DFT results

[r2SCAN+D4] Cs5AuS2Se (space group P4/mmm): ΔE_f = -1.04 eV/atom
[HSE06] Mg3ZnSi2O8 (space group Cm), +1% uniaxial strain along [001]: longest Si–neighbour distance in the first coordination sphere = 1.872 Å, average strain perpendicular to the loading direction = -0.246 %
[GAM] H4SnNCl3 (space group #146): cell volume per atom = 20.8 Å3/atom
[mBEEF] Zr2CSi (space group #194): ΔE_f = -0.82 eV/atom
[rSCAN] ordered Ge0.75Si0.25 (space group #51): cell volume per atom = 22.2 Å3/atom
[r2SCAN] Ti2Hf3WC3 (space group #156): ΔE_f = -0.62 eV/atom
[optB88-vdW] TiMoCN (space group P-3m1): cell volume per atom = 10.3 Å3/atom
[r2SCAN] BaHfP2O8 (space group #164), biaxially strained by +1.5% in the (0001) plane: perpendicular strain ε_⊥ along the (0001) normal = -1.056 %
[rVV10] HfSnTe4 (space group #12) (remark: without LO-TO splitting): ω_max(Γ) = 156 cm^-1
[HSE06] scandium orthoniobate (space group #216) (remark: doubtful): orientationally averaged effective hole mass (harmonic average) = 1.840 m_e
[WC] beta-PtO2 (space group Pnnm): lowest optical phonon frequency at Γ (imaginary shown as negative) = 178.1 cm^-1
[LAK] NbNiGe (space group I4/mmm): DOS near E_F (about ±0.2 eV) = 0.718 states/eV per atom, energy relative to the P4/nmm phase = 7.41 meV atom⁻¹
[r2SCAN] BaSrAg2S2Se (space group #8), P = 1 GPa: lowest optical phonon frequency at Γ (imaginary shown as negative) = 56.65 cm^-1, orientationally averaged electronic relative permittivity ε_r,∞ = 6.196, orientationally averaged refractive index in the long-wavelength limit = 2.489
[SevenNet-0 (machine-learned potential)] BaPdSbO6 (space group P312): compression modulus = 78 GPa
[r2SCAN] Zr2InN (space group R3m): ρ_calc = 7.387 g/cm^3, mean nearest-neighbor separation = 2.483 Å, unit-cell parameter a = 3.284 Å, cell parameter along the c axis = 22.47 Å, ⟨d_NN⟩ (In site, 13-fold coordination) = 3.251 Å [experimental value: Zr2InN (hexagonal, P63/mmc): density = 7.53 g/cm³ (X-ray density)]
[r2SCAN] Ba2GeO4 (space group I4/mmm), +2% uniaxial strain along [001], other dimensions held: lowest optical phonon frequency at Γ (imaginary shown as negative) = 100.5 cm^-1
[PBEsol] Cd3Mg2S4Te (space group R3m): compression modulus = 54 GPa
[PBEsol] BaMgO2 (space group #123): cell volume per atom = 16.4 Å3/atom
[r2SCAN] V2WMo (space group Fm-3m): theoretical band gap E_g = 0.00 eV
[r2SCAN] C40 VSi2 (space group P6222): unit-cell parameter a = 4.532 Å, cell parameter along the c axis = 6.321 Å, ρ_calc = 4.746 g/cm^3, mean nearest-neighbor separation = 2.472 Å, shortest Si–X distance (X in the first shell) = 2.463 Å, longest Si–neighbour distance in the first coordination sphere = 2.649 Å [experimental value: a = 4.6, c = 6.4 Å (hexagonal), density = 4.7 g/cm³ (hexagonal)]
[PBEsol] YLuTaAsO8 (space group #119): elastic constant C33 = 314.3 GPa, elastic constant C44 = 40.10 GPa, Poisson's ratio ν_H in the Hill approximation = 0.340, speed of sound (longitudinal, polycrystalline) = 5.554 km/s, v_t (polycrystal) = 2.732 km/s, elastic-constant Debye temperature T_D = 383.5 K
[SCAN] HfNi3Zn4 (space group #139), constrained to the HfTi3Zn4 lattice: net spin moment = 0.24 μB per atom
[RS-DDH] In5Ga2P5As2 (space group #160), biaxially strained by +0.75% in the (0001) plane: theoretical direct gap E_g,dir = 0.680 eV
[HISS] B2Al2NAs3 (space group C2): cell volume per atom = 14.5 Å3/atom
[PBEsol] Mn2FeSi (space group #216), constrained to the Mn2FeGe lattice (remark: doubtful): DOS near E_F (about ±0.2 eV) = 0.415 states/eV per atom, Fermi velocity averaged over the Fermi surface = 1.585 10⁵ m/s, DOS spin polarization near E_F = 69.07 %, largest single-site spin moment (m_max) = 2.384 μB
[PET-OMat-S (machine-learned potential)] Zr3IrCuNiAl3 (space group #174): compression modulus = 131 GPa
[r2SCAN] LaPtBiO6 (space group P312): ΔE_f = -1.69 eV/atom
[HSE06+D3(BJ)] SbS2 (space group #12): maximum zone-centre vibrational frequency of the computational cell = 502.8 cm^-1
[MS-B86bl] TiCuZnCd (space group #47): DOS near E_F (about ±0.2 eV) = 0.713 states/eV per atom
[PBEsol] Ba2LaBiO6 (space group #148): lowest optical phonon frequency at Γ (imaginary shown as negative) = 28.90 cm^-1, orientationally averaged electronic relative permittivity ε_r,∞ = 4.961, orientationally averaged refractive index in the long-wavelength limit = 2.227, linear birefringence (e-ray index minus o-ray index) = -0.042
[SevenNet-l3i5+D3(BJ) (machine-learned potential)] BaZrAs2O8 (space group #12): cell volume per atom = 16.3 Å3/atom
[r2SCAN] NbVCu2Ge4 (space group #99): DOS near E_F (about ±0.2 eV) = 0.269 states/eV per atom